First-principles data

Ag2CoCr2S6 [C2/m] by r2SCAN => stiffness coefficient c11 115 GPa, stiffness coefficient c12 35.9 GPa, stiffness coefficient c13 37.5 GPa, stiffness coefficient c22 119 GPa, stiffness coefficient c23 28.6 GPa, stiffness coefficient c33 172 GPa
ZrPdAgZn [F-43m] by r2SCAN => average Bader volume per Zr atom 13.7 Å^3, average Bader volume per Pd atom 20.7 Å^3, average Bader volume per Ag atom 19.3 Å^3, average Bader volume per Zn atom 14.3 Å^3
Sc3Pt4Si4 [Immm] by r2SCAN => ρλ along the worst axis 38.7 ×10⁻¹⁶ Ω m²
EuCrOsO6 [P-31c] by r2SCAN => absolute value of the spin moment μ_S at the Eu site (SOC included) 6.22 Bohr magnetons, absolute value of the spin moment μ_S at the Cr site (SOC included) 2.15 Bohr magnetons, absolute value of the spin moment μ_S at the Os site (SOC included) 0.97 Bohr magnetons, net μ_spin (SOC) 10.88 μB per formula unit
C12H12AgCuN3O7 [P-1] by r2SCAN+rVV10 => magnetic moment per atom 0.03 μB per atom
Heusler Co2FeSi by HSE06 => theoretical bandgap energy 0.00 eV
KCa2NpBr8 [P2/m] by r2SCAN+rVV10 => hole effective mass along [10−1] 25 m₀, effective mass of holes in a direction inclined at 3° to [101] 40 m₀
Au3Sn2Sb2 [C2/m] by r2SCAN+rVV10 => stiffness coefficient c44 17.7 GPa, stiffness coefficient c55 24.8 GPa, stiffness coefficient c66 25.6 GPa, stiffness coefficient c15 -4.1 GPa, stiffness coefficient c25 -1.7 GPa, stiffness coefficient c35 -8.6 GPa
ScZrGe [P4/nmm] by r2SCAN => optical reflectivity R at 450 nm 51 %, optical reflectivity R at 550 nm 52 %, optical reflectivity R at 633 nm 49 %, optical reflectivity R at 650 nm 47 %
Ti4Sn2N [I4/mmm] by r2SCAN => stiffness coefficient c11 187 GPa, stiffness coefficient c12 137 GPa, stiffness coefficient c13 48.4 GPa, stiffness coefficient c33 271 GPa, stiffness coefficient c44 25.8 GPa, stiffness coefficient c66 42.8 GPa
ZrGaAl [P-6m2] by r2SCAN => main component V_zz of the EFG tensor at Zr -4.23 ×10²¹ V/m², η_Q(Zr) 0.00, unsigned quadrupole coupling constant (QCC) of Zr 18.0 MHz, Zr NQR frequency ν_NQR (highest line) 5.39 MHz, main component V_zz of the EFG tensor at Ga 2.10 ×10²¹ V/m², η_Q(Ga) 0.00
BaCd2SbP [P3m1], Mössbauer signal from 121Sb nuclei by r2SCAN+rVV10 => Sb Mössbauer shift δ (w.r.t. InSb) 0.93 mm/s, electric quadrupole interaction parameter eQV_zz for antimony -0.95 mm/s, main component V_zz of the EFG tensor at Sb 2.17 ×10²¹ V/m², η_Q(Sb) 0.00
Na2MgSi [P63/mmc] by r2SCAN => in-plane (ab) electron effective mass 0.25 m₀, electron effective mass along the c axis 0.35 m₀
VP4O12 [P2_1] by r2SCAN+U => magnetic moment at the V site 0.81 Bohr magnetons
FeNi2Zn [P4/mmm] by r2SCAN => mean atomic volume 11.4 Å³/atom
C8H16Cu4I4S4 [P4/n] by r2SCAN+rVV10 => stiffness coefficient c16 0.1 GPa
NbAl [Cmmm] by r2SCAN => plasma energy 5.48 eV, root-mean-square Fermi velocity 6.74 ×10⁵ m/s, resistivity–mean free path product (ρλ) 11.8 ×10⁻¹⁶ Ω m², ħω_p,min 4.73 eV, highest plasma frequency ω_p in any direction 6.20 eV, figure of merit ρλ along the optimal transport axis 9.99 ×10⁻¹⁶ Ω m²
SrSnSe3 [Pnma] by r2SCAN+rVV10 shifted to the HSE06 gap => a-axis refractive index at 589 nm 3.58, real part of the refractive index for E ∥ b at 589 nm 3.89, refractive index n_c at 589 nm 3.42
Sr2LaNi4Ga2 [C2/m] by r2SCAN => DOS at E_F 0.59 per eV per atom
Na3Nd2SmTe6 [C2/m] by r2SCAN+rVV10 shifted to the HSE06 gap (remark: 4f levels left out) => theoretical absorption onset relative to the band gap 0.98 eV, direct optical absorption onset E_onset at 10 μm⁻¹ 2.75 eV, α at 589 nm (direct transitions only) 0.00 per μm, limiting efficiency of a 0.5-micrometre-thick solar cell based on the direct absorption spectrum 5.4 %
SmUO4 [R-3m] by r2SCAN+U (remark: 4f levels left out) => E_above_hull 0.0 meV/atom, calculated density 9.41 g/cm^3, net magnetic moment excluding 4f moments 0.00 μB per formula unit
Sr2Pd6SnB [R-3m] by r2SCAN => interband contribution to ε_2 at 3 eV 8.2, interband contribution to ε_2 at 5 eV 4.6
Ti3NiIr2In2Al [Amm2] by r2SCAN => Ti 3d electron count per atom (filled states) 2.8, occupied Ti 3d band centre relative to E_F -2.28 eV, Ni 3d electron count per atom (filled states) 8.9, occupied Ni 3d band centre relative to E_F -2.21 eV, Ir 5d electron count per atom (filled states) 8.0, occupied Ir 5d band centre relative to E_F -3.38 eV
MgGa4Al4 [I4/mmm] by r2SCAN => shortest Ga–Al bond length 2.79 Å, shortest Mg–Ga bond length 2.80 Å